First-principles data

Y8GeAs3Te4 (R-3m)
functional: r2SCAN+rVV10
Te-5p N(EF) per eV per Te atom: 0.079

orthorhombic VMnCoIr (Pmmm)
functional: r²SCAN
V-3d N(EF) per eV per V atom: 1.00
Mn-3d N(EF) per eV per Mn atom: 0.23
Co-3d N(EF) per eV per Co atom: 0.17
Ir-5d N(EF) per eV per Ir atom: 0.33

orthorhombic La2Mg4FeCu (Amm2)
functional: r²SCAN
La-5d N(EF) per eV per La atom: 0.91
La-4f N(EF) per eV per La atom: 0.11
Fe-3d N(EF) per eV per Fe atom: 0.96
Cu-3d N(EF) per eV per Cu atom: 0.050

orthorhombic TaNiAs (Pnma)
functional: r²SCAN
Ta-5d N(EF) per eV per Ta atom: 0.19
Ni-3d N(EF) per eV per Ni atom: 0.11
As-4s N(EF) per eV per As atom: 0.004
As-4p N(EF) per eV per As atom: 0.037

monoclinic Ca3PdAu3 (C2/m)
functional: r²SCAN
Ca-3d N(EF) per eV per Ca atom: 0.29
Pd-4d N(EF) per eV per Pd atom: 0.12
Au-5d N(EF) per eV per Au atom: 0.036

cubic ZrFe4Cu (F-43m)
functional: r²SCAN
Zr-4d N(EF) per eV per Zr atom: 0.40
Fe-3d N(EF) per eV per Fe atom: 0.36
Cu-3d N(EF) per eV per Cu atom: 0.083

orthorhombic YTiFe10 (Pmmm)
functional: r²SCAN
Y-4d N(EF) per eV per Y atom: 0.34
Ti-3d N(EF) per eV per Ti atom: 0.41
Fe-3d N(EF) per eV per Fe atom: 0.45

La2Ni4Ge3Sb (P4mm)
functional: r²SCAN
Sb-5p N(EF) per eV per Sb atom: 0.25

orthorhombic SrRu2Si2 (Fddd)
functional: r²SCAN
Sr-4d N(EF) per eV per Sr atom: 0.12
Ru-4d N(EF) per eV per Ru atom: 0.28
Si-3p N(EF) per eV per Si atom: 0.13

rhombohedral InHf4Te8 (R-3m)
functional: r2SCAN+rVV10
In-5s N(EF) per eV per In atom: 0.11
In-5p N(EF) per eV per In atom: 0.041
Hf-5d N(EF) per eV per Hf atom: 0.80
Te-5s N(EF) per eV per Te atom: 0.009
Te-5p N(EF) per eV per Te atom: 0.092

orthorhombic WPt2Ge3 (Pmc21)
functional: r²SCAN
W-5d N(EF) per eV per W atom: 0.42
Pt-5d N(EF) per eV per Pt atom: 0.14
Ge-4s N(EF) per eV per Ge atom: 0.030
Ge-4p N(EF) per eV per Ge atom: 0.11

monoclinic C8H4Cl2S8 (C2/m)
functional: r2SCAN+rVV10
C-2p N(EF) per eV per C atom: 0.063
H-1s N(EF) per eV per H atom: 0.008
S-3p N(EF) per eV per S atom: 0.12
Cl-3p N(EF) per eV per Cl atom: 0.049

tetragonal PrRhGe3 (I4mm)
functional: r²SCAN
Pr-5d N(EF) per eV per Pr atom: 0.30
Rh-4d N(EF) per eV per Rh atom: 0.32
Ge-4s N(EF) per eV per Ge atom: 0.047
Ge-4p N(EF) per eV per Ge atom: 0.21

orthorhombic Sr2Ni9Ga (Cmmm)
functional: r²SCAN
Sr-4d N(EF) per eV per Sr atom: 0.18
Ni-3d N(EF) per eV per Ni atom: 0.82
Ga-4s N(EF) per eV per Ga atom: 0.048
Ga-4p N(EF) per eV per Ga atom: 0.28

orthorhombic Ba2MnSnSe5 (Cmc21)
functional: r2SCAN+rVV10
Ba-5d N(EF) per eV per Ba atom: 0.042
Mn-3d N(EF) per eV per Mn atom: 0.21
Sn-5s N(EF) per eV per Sn atom: 0.084
Sn-5p N(EF) per eV per Sn atom: 0.044
Se-4p N(EF) per eV per Se atom: 0.16

monoclinic Ca3Au3Sn (C2/m)
functional: r²SCAN
Ca-3d N(EF) per eV per Ca atom: 0.39
Au-5d N(EF) per eV per Au atom: 0.067
Sn-5s N(EF) per eV per Sn atom: 0.044
Sn-5p N(EF) per eV per Sn atom: 0.79

orthorhombic Ti2RhPd2 (Cmcm)
functional: r²SCAN
Ti-3d N(EF) per eV per Ti atom: 0.75
Rh-4d N(EF) per eV per Rh atom: 0.70
Pd-4d N(EF) per eV per Pd atom: 0.13

orthorhombic Ba8Ag2In3 (Cmmm)
functional: r²SCAN
Ba-5d N(EF) per eV per Ba atom: 0.85
Ag-4d N(EF) per eV per Ag atom: 0.017
In-5s N(EF) per eV per In atom: 0.034
In-5p N(EF) per eV per In atom: 0.75

Pd4Pt3In (C2/m)
functional: r²SCAN
Pd-4d N(EF) per eV per Pd atom: 0.93
Pt-5d N(EF) per eV per Pt atom: 1.44
In-5s N(EF) per eV per In atom: 0.036
In-5p N(EF) per eV per In atom: 0.23

tetragonal HfRhAl5 (P4/mmm)
functional: r²SCAN
Hf-5d N(EF) per eV per Hf atom: 0.61
Rh-4d N(EF) per eV per Rh atom: 0.24
Al-3p N(EF) per eV per Al atom: 0.17

monoclinic Y2MnC2 (C2/m)
functional: r²SCAN
Y-4d N(EF) per eV per Y atom: 0.33
Mn-3d N(EF) per eV per Mn atom: 0.37
C-2p N(EF) per eV per C atom: 0.15

tetragonal Sr2Sc2Sn2O (I4/mmm)
functional: r²SCAN
Sr-4d N(EF) per eV per Sr atom: 0.011
Sc-3d N(EF) per eV per Sc atom: 0.11
Sn-5s N(EF) per eV per Sn atom: 0.002
Sn-5p N(EF) per eV per Sn atom: 0.046
O-2p N(EF) per eV per O atom: 0.007

orthorhombic SrLaPdPt (Amm2)
functional: r²SCAN
Sr-4d N(EF) per eV per Sr atom: 0.49
La-5d N(EF) per eV per La atom: 0.85
La-4f N(EF) per eV per La atom: 0.081
Pd-4d N(EF) per eV per Pd atom: 0.085
Pt-5d N(EF) per eV per Pt atom: 0.12

Pt5Ge (C2/m)
functional: r²SCAN
Pt-5d N(EF) per eV per Pt atom: 0.71
Ge-4s N(EF) per eV per Ge atom: 0.064
Ge-4p N(EF) per eV per Ge atom: 0.16

monoclinic Fe3Ni8 (C2/m)
functional: r²SCAN
Fe-3d N(EF) per eV per Fe atom: 0.35
Ni-3d N(EF) per eV per Ni atom: 0.86

cubic TiFeZn4 (F-43m)
functional: r²SCAN
Ti-3d N(EF) per eV per Ti atom: 0.79
Fe-3d N(EF) per eV per Fe atom: 0.46
Zn-3d N(EF) per eV per Zn atom: 0.011

ZnAl6 (Cmcm)
functional: r²SCAN
Zn-3d N(EF) per eV per Zn atom: 0.018
Al-3p N(EF) per eV per Al atom: 0.24

rhombohedral Mg2ZnRuO6 (R3)
functional: r²SCAN
Zn-3d N(EF) per eV per Zn atom: 0.072
Ru-4d N(EF) per eV per Ru atom: 1.02
O-2p N(EF) per eV per O atom: 0.30

monoclinic Ag3Zn3Ga2 (C2/m)
functional: r²SCAN
Ag-4d N(EF) per eV per Ag atom: 0.038
Zn-3d N(EF) per eV per Zn atom: 0.005
Ga-4s N(EF) per eV per Ga atom: 0.076
Ga-4p N(EF) per eV per Ga atom: 0.28

monoclinic Th4GeAsSe2 (P2/m)
functional: r2SCAN+rVV10
Th-6d N(EF) per eV per Th atom: 0.64
Th-5f N(EF) per eV per Th atom: 0.43
Ge-4s N(EF) per eV per Ge atom: 0.001
Ge-4p N(EF) per eV per Ge atom: 0.13
As-4s N(EF) per eV per As atom: 0.001
As-4p N(EF) per eV per As atom: 0.071

tetragonal ScVRu2 (P4/mmm)
functional: r²SCAN
Sc-3d N(EF) per eV per Sc atom: 0.12
V-3d N(EF) per eV per V atom: 0.92
Ru-4d N(EF) per eV per Ru atom: 0.19

rhombohedral Y3HfRu4 (R-3m)
functional: r²SCAN
Y-4d N(EF) per eV per Y atom: 0.37
Hf-5d N(EF) per eV per Hf atom: 0.40
Ru-4d N(EF) per eV per Ru atom: 0.46